Computed values

[SCAN] Ti₂WSi₆ (space group C222, no. 21) (remark: doubtful: it includes the strain energy of another functional's geometry): heat of formation = -0.45 eV/atom
[LDA] Bi4As2S3 (space group P-3m1) (remark: without LO-TO splitting): highest phonon wavenumber at q = 0 (without LO–TO splitting) = 240 cm^-1